We ran r2SCAN meta-GGA on Cs3RbMg2Pb2 [Pm] and found that its ΔE(VB1–VB2) is 0.04 eV.